Simulation summary

Mo3Sb7 [Im-3m], P substituting for Sb (7-fold site), 1 in 28 / TPSS (remark: doubtful) / DOS within ~0.4 eV of E_F: 0.683 states/eV per atom
TaP [P-6m2] / PET-OMat-S (machine-learned potential) / formation energy from the elements: -0.92 eV per atom